First-principles data

GeSn₂C₂ (Imm2), at 1.5 gigapascals by r²SCAN+rVV10 (remark: doubtful: the average over energy may be far from the value at the Fermi level itself, and can even change the other way) => density of states N(E) averaged over approximately E_F ± 0.2 eV 0.286 states/eV per atom
CaF2-type cobalt disilicide, ε_biax = +1.5% in the (001) plane, all other strains zero by PBEsol => density of states N(E) averaged over approximately E_F ± 0.2 eV 0.352 states/eV per atom, mean carrier speed at the Fermi energy 7.314 10⁵ m/s, strain energy 7.391 meV atom⁻¹
L10 NiFe (P4/mmm), uniaxially strained by +1% along [100], zero transverse strain by PBE => density of states N(E) averaged over approximately E_F ± 0.2 eV 0.642 states/eV per atom, mean carrier speed at the Fermi energy 4.497 10⁵ m/s, spin polarization near the Fermi level -48.49 %, maximum atom-resolved spin moment 2.662 μ_B, strain energy 1.147 meV atom⁻¹, uniaxial stress (+ tensile, − compressive) 3.583 GPa; vs experiment: unstrained Fe0.5Ni0.5 (alloy, Fm-3m): ordered moment = 2.54 μB (single crystal, for Fe, 300 K, disordered, neutron scattering)
CaCd₂ (I4/mmm) by PBEsol => density of states N(E) averaged over approximately E_F ± 0.2 eV 0.421 states/eV per atom, mean carrier speed at the Fermi energy 7.896 10⁵ m/s